Q: What does GGA-PBEsol give for P$_{\mathrm{Sb}}$ (q = 0) in tetragonal In$_{4}$P$_{2}$AsSb (P-4m2) (32-atom cell, from the pure elements)?
A: The formation energy E$_{f}$ is -0.37 eV.

Task: estimate the PET-OMAD-S (machine-learned potential) result for a neutral Nb vacancy (site 1 of 5) in Nb12Pd3In (Pmmm) (32-atom cell, from the pure elements).
Answer: formation energy E$_{f}$ 2.54 eV

Q: What does r²SCAN give for the trigonal LaNiO$_{6}$I(11-20) surface (P312) (5.2 Å film)?
A: The ionisation energy is 6.29 eV.

Task: estimate the r²SCAN result for GaInAsSb (P2/m).
Answer: near-Fermi-level density of states (DOS, window half-width ≈ 0.4 eV) 0.172 states/eV per atom